{"compound": "Ge2TeSe", "space_group": "R-3m", "system": "gap: own, wavelength: 248, period: 100, width: 30, height: 150", "method": "r²SCAN, with independent particles", "film's refractive index n at 248 nm": 0.51, "film's extinction coefficient k at 248 nm": 2.27}
{"compound": "Na17Fe5O16", "space_group": "Cm", "system": "gap: HSE06, wavelength: 248, period: 100, width: 30, height: 150", "method": "r²SCAN+U with the gap of HSE06, with independent particles", "film's refractive index n at 248 nm": 2.24, "film's extinction coefficient k at 248 nm": 0.45}
{"compound": "Ti3Bi", "space_group": "Cmcm", "system": "gap: HSE06, wavelength: 248, period: 100, width: 30, height: 150", "method": "r²SCAN, with independent particles", "film's refractive index n at 248 nm": 2.34, "film's extinction coefficient k at 248 nm": 2.61}
{"compound": "Bi4Te2Se", "space_group": "R-3m", "system": "gap: HSE06, wavelength: 248, period: 100, width: 30, height: 150", "method": "r²SCAN, with independent particles", "film's refractive index n at 248 nm": 0.69, "film's extinction coefficient k at 248 nm": 2.12}
{"compound": "Ti4CN3", "space_group": "I4/mmm", "system": "gap: HSE06, wavelength: 248, period: 100, width: 30, height: 150", "method": "r²SCAN, with independent particles", "film's refractive index n at 248 nm": 2.71, "film's extinction coefficient k at 248 nm": 1.83}
{"compound": "La4SbTe7", "space_group": "P-4m2", "system": "gap: HSE06, wavelength: 248, period: 100, width: 30, height: 150", "method": "PBEsol, with independent particles", "film's refractive index n at 248 nm": 2.24, "film's extinction coefficient k at 248 nm": 2.53}
{"compound": "Sc2HfSe4", "space_group": "Cmmm", "system": "gap: HSE06, wavelength: 248, period: 100, width: 30, height: 225", "method": "r²SCAN, with independent particles", "film's refractive index n at 248 nm": 2.72, "film's extinction coefficient k at 248 nm": 1.39}
{"compound": "In6ReO12", "space_group": "R-3", "system": "gap: own, wavelength: 248, period: 100, width: 30, height: 150", "method": "r²SCAN with the gap of VASP's r²SCAN, with independent particles", "film's refractive index n at 248 nm": 1.86, "film's extinction coefficient k at 248 nm": 0.64}
{"compound": "double perovskite strontium nickel molybdate", "space_group": "I4/m", "system": "gap: HSE06, wavelength: 248, period: 100, width: 30, height: 100", "method": "r²SCAN+U with the gap of HSE06, with independent particles", "film's refractive index n at 248 nm": 2.75, "film's extinction coefficient k at 248 nm": 1.60}
{"compound": "pilsenite (Bi4Te3)", "space_group": "R-3m", "system": "gap: HSE06, wavelength: 248, period: 100, width: 30, height: 150", "method": "r²SCAN, with independent particles", "film's refractive index n at 248 nm": 0.64, "film's extinction coefficient k at 248 nm": 1.84}